HfO2 in the tetragonal P42/nmc structure with Nd replacing 6.25% of the cations, charge-balanced by vacancies on 1.56% of the O sites, coherent with the (111) plane of the polar phase at -2% biaxial strain, in its own most stable orientation, one SQS supercell (Hf30Nd2O63) by DFT (LDA) (remark: the same calculation in r2SCAN+rVV10 missed its lab check; the tetragonal cell is distorted, and is tetragonal only on average; linear only in small fields) → one third of the trace of the static dielectric tensor at fixed strain 30.5, strain-clamped static relative permittivity normal to the film, c axis at about 55° to the normal 36.8, smallest principal component of the clamped static dielectric tensor 25.3, intermediate principal component of the static permittivity tensor (clamped) 26.4, largest eigenvalue of the static dielectric tensor at fixed strain 39.8